Formula  Space group  System  Method  Remark  Average volume per atom [Å³ per atom]
BaTiS4  C2/c  biaxial ε_∥ = -2%, (100) plane  PBEsol  -  26.1
LiBrF6  R-3m  -  PET-MAD-S 1.6 (machine-learned potential)  -  16.2
Ca2HfTiO6  I4/m  at 6 GPa  PBEsol  -  11.5
RuPtCuAl6  P4mm  -  PBEsol  -  16.7
CdI2-type hafnium(IV) sulfide  -  +2% [0001] uniaxial strain  rev-vdW-DF2  -  22.4
Mg2ZnCoF8  P-1  -  PBEsol  -  11.2
Pd6Te5S  R32  -  SevenNet-0 (machine-learned potential)  doubtful: it relaxed to a cell whose proportions differ from the given one's by over 8%  21.3
AgCu5Sn2  Pmm2  -  r2SCAN  -  14.9
MgSn5O6  P4mm  biaxial ε_∥ = +2%, (001) plane  r²SCAN+D3(BJ)  -  17.7
HfTiNi2Ge4  P4mm  -  HSE06  -  15.1
La2CoAg  P21/m  -1.5% uniaxial strain along [010]  PET-OMat-S (machine-learned potential)  doubtful: it relaxed to a cell whose proportions differ from the given one's by over 8%  25.8
MnNi2As  P4/mmm  -  PET-OMat-S (machine-learned potential)  -  12.1